DFT results

formula & symmetry & case & functional & result \\
\hline
orthorhombic ordered Ta0.5Nb0.5B & Amm2, #38 & - & DFT (PBEsol) & V/N 11.2 Å³ per atom \\
orthorhombic PaLuO4 & Pmmn, #59 & - & DFT (r2SCAN) & formation energy from the elements -3.96 eV/atom \\
cubic ZnFe3 & Fm-3m, #225 & - & DFT (r2SCAN) & G-modulus 52 GPa; Young's modulus E 142 GPa \\
triclinic iron(III) vanadate & P-1, #2 & - & r2SCANh & net magnetization 0.00 Bohr magnetons per atom \\
cubic Cu7Sc8 & Pm-3m, #221 & spin polarization neglected & r2SCAN+rVV10 & V/N 17.6 Å³ per atom \\
rhombohedral PdCdF6 & R-3, #148 & (01-12) surface plane & r2SCAN+rVV10 & IP 9.23 eV \\
triclinic TiAl6NiO12 & P-1, #2 & - & DFT (r2SCAN) & volumetric mass density 4.30 g cm⁻³; E_hull (compound itself excluded from the hull) 37 meV/atom; cohesive energy of the solid 6.31 eV/atom \\
triclinic La4Si4O13 & P-1, #2 & (001) surface plane & DFT (r2SCAN) & surface energy σ 0.78 J m-2 \\